Simulation summary

Q: What does PBE0-D3(BJ)//ωB97X-D3(BJ) give for the gas-phase dissociative ionization e⁻ + InHMeCl → InHMe⁺ + Cl + 2 e⁻ (remark: not checked against measurements)?
A: The thermochemical onset at 0 K is 10.45 eV.

Task: estimate the r2SCAN-D4//ωB97X-D3(BJ) result for the SnI3⁻ + H dissociation channel of electron attachment to an isolated SnHI3 molecule (remark: not checked against measurements).
Answer: thermochemical onset at 0 K -1.27 eV

Q: What does B2GP-PLYP-D3(BJ)//ωB97X-D3(BJ) give for e + SiCl2(CO) → CO + SiCl2+ + 2e (dissociative ionization, gas phase) (remark: not checked against measurements)?
A: The thermochemical onset at 0 K is 9.57 eV.

Task: estimate the CCSD(T)//ωB97X-D3(BJ) result for the electron-impact fragmentation of CoI(CO)2 gas into the anion CoI(CO)⁻ and the cation CO⁺ (remark: not checked against measurements).
Answer: thermochemical onset at 0 K 12.93 eV

Q: What does B2GP-PLYP-D3(BJ)//ωB97X-D3(BJ) give for the gas-phase dissociative ionization e⁻ + Si(OH)(OEt)3 → Si(OEt)3 + OH⁺ + 2 e⁻ (remark: not checked against measurements)?
A: The thermochemical onset at 0 K is 18.76 eV.

Q: What does r2SCAN-D4//ωB97X-D3(BJ) give for the SiH3⁺ + Sn(SiH3)3 + 2e⁻ fragmentation channel of gas-phase Sn(SiH3)4 under electron impact (remark: not checked against measurements)?
A: The thermochemical onset at 0 K is 10.88 eV.

Task: estimate the r2SCAN-D4//ωB97X-D3(BJ) result for the gas-phase dissociative electron attachment e⁻ + SnMe3(OMe) → SnMe3 + OCH3⁻ (remark: not checked against measurements).
Answer: thermochemical onset at 0 K 1.87 eV

Task: estimate the ωB97M-V//ωB97X-D3(BJ) result for the reaction TaCl4I(g) + e⁻ → TaCl4⁺(g) + I(g) + 2e⁻ (remark: not checked against measurements).
Answer: thermochemical onset at 0 K 9.18 eV

Q: What does PBE0-D3(BJ)//ωB97X-D3(BJ) give for the gas-phase ion-pair formation e⁻ + SnH3(tBu) → SnH2(tBu)⁺ + H⁻ + e⁻ (remark: not checked against measurements)?
A: The thermochemical onset at 0 K is 9.32 eV.

Q: What does r2SCAN-D4//ωB97X-D3(BJ) give for the gas-phase ion-pair formation e⁻ + GaMe(OH) → Ga(OH)⁺ + CH3⁻ + e⁻ (remark: not checked against measurements)?
A: The thermochemical onset at 0 K is 10.55 eV.

Q: What does r2SCAN-D4//ωB97X-D3(BJ) give for the gas-phase dissociative ionization e⁻ + InCl2(dmp) → InCl2 + dmp⁺ (rearranged) + 2 e⁻ (dmp: 3-dimethylaminopropyl) (remark: not checked against measurements)?
A: The thermochemical onset at 0 K is 8.37 eV.

Q: What does CCSD(T)//ωB97X-D3(BJ) give for the gas-phase dissociative ionization e⁻ + Zn(NEtMe) → Zn⁺ + NEtMe + 2 e⁻ (remark: not checked against measurements)?
A: The thermochemical onset at 0 K is 9.96 eV.

Task: estimate the ωB97M-V//ωB97X-D3(BJ) result for the reaction ZrClBr2(g) + e⁻ → ZrClBr⁺(g) + Br(g) + 2e⁻ (remark: not checked against measurements).
Answer: thermochemical onset at 0 K 11.67 eV

Q: What does r2SCAN-D4//ωB97X-D3(BJ) give for the gas-phase dissociative electron attachment e⁻ + SnCpMe3 → SnCpMe2 + CH3⁻ (remark: not checked against measurements)?
A: The thermochemical onset at 0 K is 2.71 eV.

Q: What does CCSD(T)//ωB97X-D3(BJ) give for the electron-induced dipolar dissociation of gaseous WOBr3 into Br⁻ and WOBr2⁺ (remark: not checked against measurements; some of this molecule's thresholds have a large triples correction)?
A: The thermochemical onset at 0 K is 8.34 eV.

Q: What does r2SCAN-D4//ωB97X-D3(BJ) give for e + NbF5(NH3) → NH3 + NbF5+ + 2e (dissociative ionization, gas phase) (remark: not checked against measurements)?
A: The thermochemical onset at 0 K is 14.37 eV.

Task: estimate the r2SCAN-D4//ωB97X-D3(BJ) result for the NH3⁺ + SiF + 2e⁻ fragmentation channel of gas-phase SiF(NH3) under electron impact (remark: not checked against measurements).
Answer: thermochemical onset at 0 K 10.82 eV

Task: estimate the PBE0-D3(BJ)//ωB97X-D3(BJ) result for the gas-phase ion-pair formation e⁻ + GeCl(OMe) → GeCl⁺ + OCH3⁻ + e⁻ (remark: not checked against measurements).
Answer: thermochemical onset at 0 K 9.79 eV

Q: What does r2SCAN-D4//ωB97X-D3(BJ) give for the gas-phase dissociative electron attachment e⁻ + SnMe3(vinyl) → SnMe3⁻ + C2H3 (remark: not checked against measurements)?
A: The thermochemical onset at 0 K is 1.49 eV.

Q: What does PBE0-D3(BJ)//ωB97X-D3(BJ) give for the gas-phase DEA channel SiF(NH3) + e⁻ → SiF⁻ + NH3 (remark: not checked against measurements)?
A: The thermochemical onset at 0 K is -0.08 eV.

Task: estimate the B2GP-PLYP-D3(BJ)//ωB97X-D3(BJ) result for the CHClBr⁻ + I dissociation channel of electron attachment to an isolated CHClBrI molecule (remark: not checked against measurements).
Answer: thermochemical onset at 0 K 0.43 eV

Task: estimate the PBE0-D3(BJ)//ωB97X-D3(BJ) result for the gas-phase dissociative ionization e⁻ + CH3CF=CH2 → CH2CFCH2 + H⁺ + 2 e⁻ (parent molecule: 2-fluoropropene).
Answer: thermochemical onset at 0 K 17.25 eV

Q: What does CCSD(T)//ωB97X-D3(BJ) give for the GaFBr⁻ + F dissociation channel of electron attachment to an isolated GaF2Br molecule (remark: not checked against measurements)?
A: The thermochemical onset at 0 K is 2.17 eV.

Q: What does B2GP-PLYP-D3(BJ)//ωB97X-D3(BJ) give for the gas-phase dissociative ionization e⁻ + YCl3(NH3) → YCl2(NH3) + Cl⁺ + 2 e⁻ (remark: not checked against measurements)?
A: The thermochemical onset at 0 K is 18.59 eV.